Simulation summary

PET-MAD-S 1.6 (machine-learned potential) predicts that the (110) face of B2 RhY (19.1 Å slab) has a specific surface energy of 1.41 J/m2. PBE gives the (110) face of Al<sub>2</sub>Pd<sub>3</sub> in I4/mmm (4.4 Å slab) a specific surface energy of 1.26 J/m2. LDA predicts that the (001) face of AuCuSn in I4/mmm (19.2 Å slab) has a specific surface energy of 1.04 J/m2. PBEsol gives the (110) face of B3 BeS (10.3 Å slab) (remark: doubtful: it includes the strain energy of another functional's geometry) a specific surface energy of 0.76 J/m2. PBEsol gives the (10-10) face of HfRe<sub>2</sub> in P6<sub>3</sub>/mmc (9.0 Å slab) a specific surface energy of 3.15 J/m2. vdW-DF-C09 gives the (11-20) face of AsBInP in P3m1 (7.4 Å slab) (remark: doubtful: it includes the strain energy of another functional's geometry) a specific surface energy of 0.45 J/m2. EAM (force field) predicts that the (100) face of TaW in P2/m (6.6 Å slab) has a specific surface energy of 2.93 J/m2. r²SCAN+rVV10 predicts that the (100) face of PdSi<sub>2</sub>Ti in Pmn2<sub>1</sub> (5.9 Å slab) (remark: doubtful: it includes the strain energy of another functional's geometry) has a specific surface energy of 1.46 J/m2. PET-OMat-S (machine-learned potential) predicts that the (100) face of LiPS<sub>4</sub>Zn in I-4 (8.6 Å slab) has a specific surface energy of 0.24 J/m2. PBEsol gives the (11-20) face of ordered SnSe<sub>0.5</sub>Te<sub>0.5</sub> in R-3m (6.5 Å slab) a specific surface energy of 0.52 J/m2. RPBE predicts that the (110) surface of B2 CoAl in Pm-3m (10.1 Å film) (remark: doubtful: it includes the strain energy of another functional's geometry) has a specific surface energy of 1.96 J/m2. PBEsol gives the (100) face of BiCuOTe in P4/nmm (8.0 Å slab) a specific surface energy of 0.40 J/m2. TPSS predicts that the (110) face of InSb (4.7 Å slab) (remark: doubtful: it includes the strain energy of another functional's geometry) has a specific surface energy of 0.29 J/m2. BLYP predicts that the (11-20) surface of LuYO3 in P3m1 (7.2 Å film) (remark: doubtful: it includes the strain energy of another functional's geometry) has a specific surface energy of 1.26 J/m2. PET-OMAD-S (machine-learned potential) predicts that the (11-20) face of ordered Mg<sub>0.5</sub>Zn<sub>0.5</sub>Se in P3m1 (6.1 Å slab) has a specific surface energy of 0.40 J/m2. PBEsol predicts that the (100) face of IrPtSi<sub>2</sub> in Pmn2<sub>1</sub> (3.5 Å slab) has a specific surface energy of 1.70 J/m2. PET-OMat-S (machine-learned potential) gives the (100) surface of K2PtH4 in I4/mmm (14.2 Å film) a specific surface energy of 0.22 J/m2. RPBE predicts that the (001) face of Al<sub>4</sub>Ni<sub>3</sub> in C2/m (13.7 Å slab) (remark: doubtful: it includes the strain energy of another functional's geometry) has a specific surface energy of 1.27 J/m2. SevenNet-l3i5 (machine-learned potential) gives the (110) face of CNb in F-43m (3.4 Å slab) a specific surface energy of 1.85 J/m2. When CNb (Fm-3m) is measured, the mean surface energy is 2.35 J/m². PBEsol predicts that the (100) face of GeHfO<sub>4</sub> in Cmmm (9.7 Å slab) has a specific surface energy of 1.12 J/m2. PBE gives the (110) face of NiPdPt<sub>2</sub> in Pmmm (4.5 Å slab) a specific surface energy of 1.52 J/m2. PBE+D3(BJ) gives the (010) face of Al<sub>3</sub>As<sub>3</sub>GaP in Cm (10.0 Å slab) (remark: doubtful: it includes the strain energy of another functional's geometry) a specific surface energy of 0.96 J/m2. PBEsol gives the (0001) face of Cd<sub>3</sub>Sc in P6<sub>3</sub>/mmc (7.2 Å slab) a specific surface energy of 0.96 J/m2. PBE predicts that the (110) surface of Ta in Im-3m (13.9 Å film) (remark: doubtful: it includes the strain energy of another functional's geometry) has a specific surface energy of 2.35 J/m2. In the lab, Ta (Im-3m) shows a mean surface energy of 2.5 J/m² (at the melting point). PBEsol gives the (11-20) face of BiO<sub>6</sub>SbSr in P312 (8.2 Å slab) a specific surface energy of 1.14 J/m2. PBEsol predicts that the (0001) face of MoPb<sub>2</sub> in P6<sub>4</sub>22 (10.1 Å slab) has a specific surface energy of 0.16 J/m2. PET-OMAD-S (machine-learned potential) gives the (11-20) face of MgN<sub>2</sub>Sn in P-6m2 (5.6 Å slab) a specific surface energy of 1.15 J/m2. PET-OMAD-S (machine-learned potential) predicts that the (11-20) surface of Al3N2As in P3m1 (8.2 Å film) has a specific surface energy of 0.54 J/m2. r²SCAN+D3(BJ)-ATM gives the (010) face of NbO<sub>5</sub>V in Cm (3.7 Å slab) a specific surface energy of 0.66 J/m2. r²SCAN gives the (010) face of Al<sub>3</sub>Cu in R-3m (5.6 Å slab) (remark: doubtful: it includes the strain energy of another functional's geometry) a specific surface energy of 1.08 J/m2. r²SCAN predicts that the (110) face of zinc-blende AlP in F-43m (17.4 Å slab) (remark: doubtful: it includes the strain energy of another functional's geometry) has a specific surface energy of 1.05 J/m2. PBE gives the (110) face of Nowotny–Juza AsLiMg (8.8 Å slab) a specific surface energy of 0.64 J/m2.